Ag2Sb (R-3m)
functional: DFT (PBEsol)
density: 9.375 g/cm³
average nearest-neighbor distance: 2.863 angstrom
cell length a: 3.181 angstrom
c-axis length: 20.46 angstrom
mean distance d_avg of the 12 nearest atoms from the Sb site: 3.082 angstrom

cubic Cd (Im-3m, #229)
functional: r2SCAN meta-GGA
density: 8.454 g/cm³
average nearest-neighbor distance: 3.061 angstrom
cell length a: 3.535 angstrom
shortest interatomic distance involving Cd: 3.061 angstrom
measured: Cd (hcp, P63/mmc): density 8.64 g/cm³ (293 K)

orthorhombic Pb2Cd2PtAu (F222, #22)
functional: DFT (PBE)
density: 12.19 g/cm³
average nearest-neighbor distance: 2.930 angstrom
cell length a: 5.609 angstrom
b-axis length: 9.894 angstrom
c-axis length: 10.12 angstrom
mean distance d_avg of the 10 nearest atoms from the Pt site: 2.955 angstrom

Hf2WNbO8 (Cmmm)
functional: DFT-LDA
density: 8.994 g/cm³
average nearest-neighbor distance: 2.014 angstrom
cell length a: 6.728 angstrom
b-axis length: 6.876 angstrom
c-axis length: 6.080 angstrom
mean distance d_avg of the 6 nearest atoms from the Nb site: 2.051 angstrom

cubic W (Im-3m, #229)
functional: DFT (PBEsol)
density: 19.42 g/cm³
average nearest-neighbor distance: 2.733 angstrom
cell length a: 3.156 angstrom
mean distance d_avg of the 8 nearest atoms from the W site: 2.733 angstrom
measured: density 19.3 g/cm³ (bcc, wire), a = 3.16 Å (bcc, pyrolytic deposit)

TiNiSi (F-43m), -1.2% biaxial strain in the (110) plane
functional: DFT (PBE)
density: 5.247 g/cm³
average nearest-neighbor distance: 2.388 angstrom
minimum first-shell distance around Ni: 2.387 angstrom
longest Ni–X distance (X = first-shell neighbor): 2.414 angstrom
lattice strain Δd/d0 of the (110) planes: 0.775 %

hexagonal SnTaS4 (P-6m2, #187)
functional: PBE+D3(BJ)
density: 5.841 g/cm³
average nearest-neighbor distance: 2.535 angstrom
cell length a: 3.431 angstrom
c-axis length: 11.94 angstrom
mean distance d_avg of the 6 nearest atoms from the Sn site: 2.569 angstrom

cubic Ge2ZrTiO6 (Fm-3m, #225)
functional: DFT (PBE)
density: 4.919 g/cm³
average nearest-neighbor distance: 2.131 angstrom
cell length a: 8.008 angstrom
mean distance d_avg of the 12 nearest atoms from the Ge site: 2.832 angstrom